crystal & case & theory & remark & isotropic ⁶⁹Ga hyperfine coupling a [MHz] & axial ⁶⁹Ga hyperfine coupling b (A∥ = a + 2b) [MHz] \\
\hline
hexagonal gallium mononitride & tin-vacancy pair (Sn_Ga–Va_Ga), charge 0, spin 1, about Cs symmetry, nucleus: Ga with 4 N at 1.92 to 1.95 Å, 1.93 Å from the atom with the most spin, mean of 2 alike & DD-PBE0 on HSE06 geometries & the isotropic part lacks core polarization & -47.0 & 1.66 \\